ScIn3Te6 [R3]
functional: r²SCAN+rVV10
bulk modulus: 52 GPa

YAu2 [I4/mmm]
functional: r²SCAN+rVV10
bulk modulus: 115 GPa

Mg2Pd5Sn [Pbam]
functional: r2SCAN
bulk modulus: 136 GPa

Co1 O32 S8 Te7 [P1]
functional: r2SCAN
bulk modulus: 28 GPa

Ba2Sr(PO4)2 [R-3m]
functional: r2SCAN
bulk modulus: 83 GPa

Ba1 Pd2 Zn3 [Cmcm]
functional: r²SCAN+rVV10
bulk modulus: 80 GPa

Ag8RuV7F48 [R-3]
functional: r2SCAN
bulk modulus: 17 GPa

Sc2Zr3N4 [Immm]
functional: r2SCAN
bulk modulus: 203 GPa